Simulation summary

Compound	Case	Method	Remark	Result
chlorine-passivated silicon (110) surface	reaction GeH4(g) + Cl* → GeH3* + HCl(g) (exchange with a surface group; the two bonds swap partners) at a surface Si atom, 1.25 nm² cell	transition-state theory on RPBE//r²SCAN+rVV10	not checked against measurements; includes the strain of a crowded layer	log10 r (r in s⁻¹ per free site), from the gas phase at 1 Torr and 400 °C -29.7; log10 r (r in s⁻¹ per free site), from the gas phase at 1 Torr and 600 °C -22.2; log10 r (r in s⁻¹ per free site), from the gas phase at 1 Torr and 800 °C -17.5; log10 r (r in s⁻¹ per free site), from the gas phase at 1 Torr and 1000 °C -14.3
SiO₂(101) (α-cristobalite) with a surface hydroxyl density of 4.9 nm⁻² in the form of single silanols	etch step (*O)3Si(OH) + HF(g) → (*O)2SiF(OH) + *OH (HF breaking the Si-O back bond, with a neighbouring group of the surface as the proton's relay), 1.63 nm² cell	transition-state theory on r²SCAN+rVV10	this method missed its lab check on barriers; a lower path may exist	log10 r (r in s⁻¹ per free site) from the gas phase at 1 Torr, 250 °C -11.1; log10 r (r in s⁻¹ per free site) from the gas phase at 1 Torr, 600 °C -6.0; log10 of the surface reaction rate constant in s⁻¹ at 25 °C, from the adsorbed state -21.8; log10 of the surface reaction rate constant in s⁻¹ at 250 °C, from the adsorbed state -7.3; log10 of the surface reaction rate constant in s⁻¹ at 600 °C, from the adsorbed state 0.4
(2×1)-reconstructed Si₀.₅Ge₀.₅(100) surface with each dimer atom terminated by one chlorine atom	etch step (*Ge)(*Si)GeCl2 + Cl2(g) → (*Si)GeCl3 + *GeCl (Cl2 breaking the Ge-Ge back bond; once the site has reacted with 1 Cl2), at the Ge that starts bonded to Cl at 2.18, Cl at 2.27, Si at 2.44 and Ge at 2.52 Å, whose 2.52 Å bond breaks, 1.22 nm² cell	transition-state theory on HSE06-D3(BJ)//r²SCAN+rVV10	r2SCAN+rVV10 missed its lab check on barriers; a lower path may exist; includes the strain of a crowded layer; one random arrangement of the alloy	log₁₀ of the barrier-crossing rate (s⁻¹ per free site) from the gas phase at 25 °C and 1 Torr -6.5; log₁₀ of the barrier-crossing rate (s⁻¹ per free site) from the gas phase at 250 °C and 1 Torr -2.6; log₁₀ of the barrier-crossing rate (s⁻¹ per free site) from the gas phase at 600 °C and 1 Torr -0.4